Computed values

| crystal | case | functional | remark | RMS field spread σB of the whole In, Ga and H EPR hyperfine pattern about its center of gravity [mT] | square root of the second central moment of the full EPR spectrum due to In, Ga and H hyperfine interactions without the nucleus contributing most [mT] | normalized participation ratio of the spin density (~170-atom cell) |
|---|---|---|---|---|---|---|
| amorphous InGaZnO4 | O vacancy (charge +1; the missing O was bonded to 2 In and 1 Ga; nearest metals In at 1.9 Å, In at 2.0 Å, Ga at 2.6 Å, Ga at 2.7 Å and In at 3.5 Å) | LAK on r²SCAN geometries | not checked against measurements; a learned potential made the glass | 322.9 | 166.8 | 0.051 |